Simulation summary

YSc2InN4 (space group Cccm) | GGA-PBE | hole effective mass m_h* harmonically averaged over directions 0.374 m0
In4Ga3AlN8 (space group Pm), +1% biaxial strain parallel to (001) | GGA-PBE | hole effective mass m_h* harmonically averaged over directions 0.223 m0 | strain energy 1.944 meV per atom | mean biaxial stress (tension positive) 2.376 GPa
Ga7P6As (space group Imm2) | GGA-PBE | hole effective mass m_h* harmonically averaged over directions 0.197 m0
BaSrZr2O6 (space group Pmm2), -1.5% uniaxial strain along [010], other dimensions held | GGA-PBEsol (remark: doubtful) | hole effective mass m_h* harmonically averaged over directions 1.334 m0
orthorhombic MgSiN2 (space group Pna21), +0.8% biaxial strain in the (001) plane | GGA-PBE | hole effective mass m_h* harmonically averaged over directions 1.422 m0 | strain energy 1.625 meV per atom | mean biaxial stress (tension positive) 3.050 GPa
tetragonal ZrO2 | GGA-PBEsol (remark: doubtful) | hole effective mass m_h* harmonically averaged over directions 1.543 m0
In2GaAlP4 (space group I-4), +1% biaxial strain in the (100) plane | GGA-PBEsol | hole effective mass m_h* harmonically averaged over directions 0.223 m0 | strain energy 1.469 meV per atom | mean biaxial stress (tension positive) 1.060 GPa
InBN2 (space group P3m1) | LAK | hole effective mass m_h* harmonically averaged over directions 0.469 m0
Na2TaNbO6 (space group R-3), -3% [0001] uniaxial strain, lateral dimensions fixed | r2SCAN+rVV10 (remark: doubtful) | hole effective mass m_h* harmonically averaged over directions 3.746 m0
BaCaTi2O6 (space group P4/mmm), +1.5% biaxial strain in the (001) plane, other dimensions held | GGA-PBEsol (remark: doubtful) | hole effective mass m_h* harmonically averaged over directions 1.218 m0
γ-GaSe (space group R3m), +1.2% biaxial strain in the (0001) plane | r2SCAN+D3(BJ) | hole effective mass m_h* harmonically averaged over directions 0.285 m0 | strain energy 2.549 meV per atom | mean biaxial stress (tension positive) 1.419 GPa [measured: GaSe (phase not stated): hole mass = 0.5 m_e (density-of-states, approximate value, p-type, Hall constant)]
spinel Y2CdS4 (space group Fd-3m), -1.5% biaxial strain in the (001) plane | r²SCAN | hole effective mass m_h* harmonically averaged over directions 0.579 m0 | strain energy 2.771 meV per atom | mean biaxial stress (tension positive) -1.175 GPa
3C-GaP, +1% biaxial strain parallel to (110) | LDA | hole effective mass m_h* harmonically averaged over directions 0.195 m0 | strain energy 2.390 meV per atom | mean biaxial stress (tension positive) 1.918 GPa [measured: unstrained GaP (F-43m): hole mass = 0.6 m_e (weighted average)]
Mg2HgZnTe4 (space group Cm) | GGA-PBE | hole effective mass m_h* harmonically averaged over directions 0.277 m0
Ga2InPAs2 (space group I-4m2) | GGA-PBEsol | hole effective mass m_h* harmonically averaged over directions 0.068 m0
Mg2Br3Cl, nanosheet | rev-vdW-DF2 | hole effective mass m_h* harmonically averaged over directions 0.764 m0